Computed values

Calculations on In₄Al₂Se₃S₃ (#8) with PBE+D3 (remark: doubtful) yield an electron effective mass of 0.39 electron masses.
With PBEsol+D3(BJ), we obtain for CdZn4Se5 (Cm) an electron effective mass of 0.08 electron masses.
With r2SCAN+rVV10, we obtain for a sheet of GeBi₂Te₄ (#166) (1-layer) an electron effective mass of 0.11 electron masses.
Calculations on HfSnGe₂Si₂N₈ (#6) with PBE yield an electron effective mass of 0.31 electron masses.
With r²SCAN, we obtain for In₃Al₂GaN₆ (#8) an electron effective mass of 0.16 electron masses.
With SCAN, we obtain for a sheet of SnGeSe₂ (#26) (3 layers thick) an electron effective mass of 0.37 electron masses.
With PBEsol, we obtain for Al₆P₂As₃Sb (#8) (remark: doubtful) an electron effective mass of 0.18 electron masses.
Calculations on YTaO₄ (#4) with PBEsol yield an electron effective mass of 1.39 electron masses.
Calculations on a sheet of HfSSe (C2/m) (3 layers) with r2SCAN+D3(BJ) yield an electron effective mass of 0.49 electron masses.
With LDA, we obtain for Ti₂N₂ClBr (#25) an electron effective mass of 0.27 electron masses.
Calculations on MgZnSiO4 (Imma) with AM05 yield an electron effective mass of 0.32 electron masses.
Calculations on a sheet of BiSbTe3 (C2/m) (1 layer) with PBEsol+D3 yield an electron effective mass of 0.10 electron masses.
With LDA, we obtain for CdMg3Zn2O6 (P1) an electron effective mass of 0.26 electron masses.
With mBJ, we obtain for Mg₃CdZn₄O₈ (#166) an electron effective mass of 0.34 electron masses.
With PBEsol, we obtain for Sr₄HfZrSn₂O₁₂ (#87) an electron effective mass of 0.46 electron masses.
Calculations on MgZn₃Sn₂Si₂N₈ (#5) with PBE yield an electron effective mass of 0.19 electron masses.